RPBE on rescaled r2SCAN geometries run on added helium atom in amorphous WN, in one cell, at the highest saddle of the easiest endless path, with nearby atoms N 1.97, N 2.00, N 2.01, N 2.10, W 2.16, W 2.44, W 2.51, W 2.72 Å away, without zero-point energy (remark: not checked against measurements; for H in metallic glasses such barriers are mostly above the measured ones; a learned potential made the glass) finished: Q_perm per atom, from He gas = 2.94 eV, activation energy of the diffusion coefficient = 2.17 eV
r2SCAN on HSE06 geometries run on HfO2 in Pca21, Mg on Hf's site next to Mg on Hf's site, charge -1, spin 1/2, about C1 symmetry, nucleus: Hf with 7 O at 2.06 to 2.28 Å, 4.14 Å from the atom with the most spin (remark: this charge is never the stable one; the electron may be partly the host's own; the isotropic part lacks core polarization) finished: isotropic hyperfine coupling constant of ¹⁷⁷Hf = 1.36 MHz, axial part (A∥ − A_iso)/2 of the ¹⁷⁷Hf hyperfine tensor = 0.69 MHz